DFT results

Task: estimate the r²SCAN ΔSCF on r²SCAN+rVV10 geometries result for a surface Zr atom (bonded to 7 O, and to F of the adsorbate; 1.7 Å below the adsorbate-free surface's top heavy atom) beside intact adsorbed BF3 on (-111)-oriented monoclinic ZrO<sub>2</sub> after surface hydroxylation (4.5 × 10¹⁴ OH/cm² in bridging sites) (at a coverage of 0.75/nm²) (remark: its lab check passed, but had no case like this; its calibration, in a metal, may not carry over; a bond of the surface opens; less sure for a transition metal in a compound).
Answer: E<sub>B</sub>(Zr 3d5/2) (adsorbate-free surface E<sub>vac</sub> = 0, calibrated to one experimental line) 186.44 eV